{"formula": "RbLi2ScBr6", "sg": "R-3", "xc": "r²SCAN+rVV10", "modulus of elasticity in shear [GPa]": 8.2, "modulus of elasticity [GPa]": 20.9, "Poisson ratio": 0.27, "ρ [g/cm³]": 3.28, "bulk modulus under hydrostatic loading [GPa]": 14.7, "A^U": 1.5}
{"formula": "Ni3Ga2Al2", "sg": "R-3m", "xc": "r2SCAN", "modulus of elasticity in shear [GPa]": 65.1, "modulus of elasticity [GPa]": 170, "Poisson ratio": 0.31, "ρ [g/cm³]": 6.76, "bulk modulus under hydrostatic loading [GPa]": 148, "A^U": 0.76}
{"formula": "Ta6W5Ir", "sg": "Immm", "xc": "r2SCAN", "modulus of elasticity in shear [GPa]": 114, "modulus of elasticity [GPa]": 298, "Poisson ratio": 0.31, "ρ [g/cm³]": 18.3, "bulk modulus under hydrostatic loading [GPa]": 267, "A^U": 0.07}
{"formula": "Ho3Ag3Ga8", "sg": "Immm", "xc": "r2SCAN", "modulus of elasticity in shear [GPa]": 50.8, "modulus of elasticity [GPa]": 129, "Poisson ratio": 0.26, "ρ [g/cm³]": 8.81, "bulk modulus under hydrostatic loading [GPa]": 90.9, "A^U": 0.32}
{"formula": "YOs2Si2", "sg": "I4/mmm", "xc": "r2SCAN", "modulus of elasticity in shear [GPa]": 92.4, "modulus of elasticity [GPa]": 236, "Poisson ratio": 0.28, "ρ [g/cm³]": 10.5, "bulk modulus under hydrostatic loading [GPa]": 176, "A^U": 0.15}
{"formula": "V5Mo4Cr", "sg": "P4/mmm", "xc": "r2SCAN", "modulus of elasticity in shear [GPa]": 65.1, "modulus of elasticity [GPa]": 176, "Poisson ratio": 0.35, "ρ [g/cm³]": 8.18, "bulk modulus under hydrostatic loading [GPa]": 202, "A^U": 1.4}
{"formula": "Rh6Zn5Sn", "sg": "Cmmm", "xc": "r2SCAN", "modulus of elasticity in shear [GPa]": 86.1, "modulus of elasticity [GPa]": 225, "Poisson ratio": 0.31, "ρ [g/cm³]": 10.6, "bulk modulus under hydrostatic loading [GPa]": 194, "A^U": 0.42}
{"formula": "NiIrPt", "sg": "P4mm", "xc": "r2SCAN", "modulus of elasticity in shear [GPa]": 133, "modulus of elasticity [GPa]": 342, "Poisson ratio": 0.29, "ρ [g/cm³]": 18.3, "bulk modulus under hydrostatic loading [GPa]": 265, "A^U": 0.29}
{"formula": "V6FeAl", "sg": "Pm-3", "xc": "r2SCAN", "modulus of elasticity in shear [GPa]": 89.3, "modulus of elasticity [GPa]": 228, "Poisson ratio": 0.28, "ρ [g/cm³]": 6.17, "bulk modulus under hydrostatic loading [GPa]": 170, "A^U": 0.23}
{"formula": "BaMoF6", "sg": "P-1", "xc": "r²SCAN+U", "modulus of elasticity in shear [GPa]": 25.4, "modulus of elasticity [GPa]": 63.8, "Poisson ratio": 0.25, "ρ [g/cm³]": 4.96, "bulk modulus under hydrostatic loading [GPa]": 42.7, "A^U": 0.76}
{"formula": "Y2CoNi3P4", "sg": "P-4m2", "xc": "r2SCAN", "modulus of elasticity in shear [GPa]": 77.4, "modulus of elasticity [GPa]": 199, "Poisson ratio": 0.28, "ρ [g/cm³]": 6.30, "bulk modulus under hydrostatic loading [GPa]": 152, "A^U": 0.15}
{"formula": "ZrIrZn", "sg": "Cmcm", "xc": "r2SCAN", "modulus of elasticity in shear [GPa]": 72.7, "modulus of elasticity [GPa]": 191, "Poisson ratio": 0.31, "ρ [g/cm³]": 11.3, "bulk modulus under hydrostatic loading [GPa]": 170, "A^U": 0.25}